| formula | space group | theory | result |
|---|---|---|---|
| Ca3Zr2TaN6 | C2/m | r2SCAN | elastic stiffness C11 402 GPa; elastic stiffness C12 94.3 GPa; elastic stiffness C13 81.8 GPa; elastic stiffness C22 404 GPa; elastic stiffness C23 82.7 GPa; elastic stiffness C33 367 GPa |
| NaSH | P21/m | r2SCAN | B/G 2.05; longitudinal speed of sound 4.55 km s⁻¹; transverse sound velocity 2.47 km s⁻¹; average speed of sound 2.76 km s⁻¹; Debye temperature 319 K; minimum lattice thermal conductivity 0.80 W/mK |